- monoclinic Mo5TaN9 (space group Cm): r²SCAN E_f -0.68 eV/atom
- WN2 (space group P-6m2): r²SCAN E_f -0.36 eV/atom
- trigonal Mg4Bi2O9 (space group P-3c1): r²SCAN E_f -2.04 eV/atom
- Sc2Nb2AlC2Br (space group P63/mmc): r²SCAN E_f -0.84 eV/atom
- orthorhombic SeO2 (space group Ama2): r2SCAN+rVV10 E_f -0.75 eV/atom [lab value: SeO2 (P42/mbc): formation enthalpy -226 kJ/mol, or -0.781 eV/atom]
- orthorhombic PtCaSiO5 (space group P212121): r²SCAN E_f -2.19 eV/atom
- trigonal TaTi2O2N (space group P3121): r²SCAN E_f -2.30 eV/atom
- trigonal Nb6Li5CsO12 (space group P-3): r²SCAN E_f -2.49 eV/atom
- CsRhGeSeS3 (space group R-3): r²SCAN E_f -0.77 eV/atom
- rhombohedral NiYO3 (space group R-3): r2SCAN+U E_f -2.46 eV/atom
- tetragonal AlScTh (space group P4mm): r²SCAN E_f -0.25 eV/atom
- Ba2GeSe3 (space group P31): r²SCAN E_f -1.60 eV/atom
- YHf2B6 (space group P6/mmm): r²SCAN E_f -0.90 eV/atom
- Re3TcC2 (space group P-6m2): r²SCAN E_f -0.02 eV/atom
- monoclinic Ir3O7 (space group P21/c): r²SCAN E_f -0.80 eV/atom
- Zr5As3O (space group P63/mcm): PBEsol E_f -1.50 eV/atom